DFT (r2SCAN) gives Hf3NbFe4 [P4/mmm, tetragonal] a formation enthalpy of -0.1 eV/atom.

r²SCAN+U predicts that SrGa2UBr8 [P2/m, monoclinic] has a formation enthalpy of -1.4 eV/atom.